Calculated properties

Al₄AsSb₃ (space group P3m1), (112̄0) surface, 4.3-Å-thick slab; PBEsol; surface energy 0.52 J/m²
V₂MoRuCN (space group C2); r2SCAN; density of states within about 0.4 eV of the Fermi level 0.601 states/eV per atom; energy of mixing from Mo3RuCN and V3RuCN in the Imm2 structure -8.959 meV/atom
WAl5 (space group P6322); r2SCAN+D3(BJ)-ATM; density of states within about 0.4 eV of the Fermi level 0.179 states/eV per atom
Au5Cu3 (space group P4/mmm), (110) surface, 6.0 Å film; r2SCAN (remark: doubtful); density of states within about 0.2 eV of the Fermi level 0.319 states/eV per atom
ScAuOSe (space group P2₁), neutral antisite selenium on the gold sublattice (Se_Au) (2-fold site), simulation box of 32 atoms; HSE06 (remark: doubtful); net spin moment of the cell 0.000 μB; largest spin moment on one atom 0.000 μB
Y4As3Te (space group P63/mmc), I substituting for Te, 1 in 6; r2SCAN+SOC (remark: doubtful: it includes the strain energy of another functional's geometry); substitution energy 1.06 eV
Ga₅AlPNAs₄ (space group Cm); r2SCAN; mean distance from N to its 4 nearest neighbours 2.099 Å; mean distance from P to its 4 nearest neighbours 2.344 Å
La₃CuAl₃Si₂ (space group P31m), substitutional antimony impurity at the silicon site (Sb_Si), substituted fraction x = 1/6; r2SCAN; density of states within about 0.4 eV of the Fermi level 0.412 states/eV per atom
ZrSOI₂ (space group P1̄); HSE06+D3; mean distance from O to its nearest neighbour 1.697 Å
Y₃Ir₂NiAl₃ (space group P6̄2m), (101̄0) surface, 12.0-Å-thick slab; PBEsol; surface energy 1.73 J/m²
Ba₂CaUO₆ (space group P2₁/c); HSEsol; computed smallest direct gap 4.223 eV
Ba₂Au₂SnAs (space group P6̄m2); WC (remark: doubtful); density of states within about 0.4 eV of the Fermi level 0.446 states/eV per atom
TiVMn₂S₈ (space group P1̄); rVV10 (remark: doubtful); formation energy -0.93 eV per atom
Pb6Te3Se2S (space group Pmm2); rev-vdW-DF2 (remark: doubtful: the gap is so narrow that the bands may be inverted); hole mass (harmonic mean over directions) 0.111 m_e
BaYNO (space group Pca2₁), (100) surface, 3.6-Å-thick slab; HISS; electron affinity 1.23 eV
TiV₂Mn (space group Immm), (100) surface, 8.8-Å-thick slab; PBEsol; density of states within about 0.2 eV of the Fermi level 1.064 states/eV per atom; spin polarisation near the Fermi level 20.32 %; largest spin moment on one atom 2.850 μB
HgZn₅Se₃Te₃ (space group Cm), neutral missing zinc atom (v_Zn) (site 4 of 5), simulation box of 36 atoms; HLE17; computed widest gap near the Fermi level 1.205 eV; computed gap between filled and empty levels 0.000 eV
CaNi2Ga2 (space group Fmmm); PBEsol+DMFT; computed band gap 0.00 eV
In₇GaSe₄S₄ (space group P1), neutral missing indium atom (v_In) (site 2 of 7), 32-atom supercell, referenced to the pure elements; rVV10 (remark: doubtful); formation energy 2.23 eV
Sc₃SiSe (space group P2₁/m), (100) surface, 14.9-Å-thick slab; HSE06; computed band gap 0.00 eV
Ba₃YHf₂O₉ (space group P3̄m1); HSE06; elastic constant C44 91.67 GPa; Poisson's ratio (Hill average) 0.265
Ta2RuN3 (space group P-62m), (10-10) surface, 17.7 Å film; r2SCAN+SOC; work function 4.76 eV
TiTaB₃ (space group Cmcm), (001) surface, 7.7-Å-thick slab; HSE06; density of states within about 0.2 eV of the Fermi level 0.290 states/eV per atom
SiO₂ (space group P1), substitutional carbon impurity at the oxygen site (C_O) (site 3 of 8), substituted fraction x = 1/32; r2SCAN; net spin moment of the cell 2 μB; largest spin moment on one atom 0.875 μB
PbBi₃Fe₃TiO₁₂ (space group P1), neutral missing bismuth atom (v_Bi) (site 2 of 3), simulation box of 40 atoms; PBEsol+DMFT (remark: not the ground state); largest lasting moment of a d shell in the paramagnet 4.673 μB; largest instantaneous moment of a d shell 4.703 μB
Sn₂Ge₂Se₃Te (space group Pm); HSE06; computed widest gap near the Fermi level 1.037 eV; computed gap between filled and empty levels 1.037 eV
Y3AlO6 (space group Cmc21); HSE06; computed widest gap near the Fermi level 6.105 eV; computed gap between filled and empty levels 6.105 eV
HfTi₇N₈ (space group Cmmm), neutral interstitial nitrogen (Nᵢ), 32-atom supercell, referenced to the pure elements; PBEsol; formation energy 3.67 eV
Rb₂RuCl₅Br (space group I4mm), (100) surface, 14.1-Å-thick slab; r2SCAN; net magnetic moment 0.22 μB per atom
CrSeBr (space group P3m1); LDA; hole mass (harmonic mean over directions) 1.621 m_e; shear modulus (Hill average) 19.37 GPa; Young's modulus (Hill average) 48.82 GPa; elastic constant C11 108.7 GPa; elastic constant C12 29.04 GPa; elastic constant C13 14.56 GPa
Ca₆MgGa (space group C2/m), substitutional aluminum impurity at the gallium site (Al_Ga), substituted fraction x = 1/4; r2SCAN; density of states within about 0.4 eV of the Fermi level 0.793 states/eV per atom
Pt₃Ga (space group I4/mcm), (101) surface, 6.7-Å-thick slab; PBEsol; density of states within about 0.2 eV of the Fermi level 0.869 states/eV per atom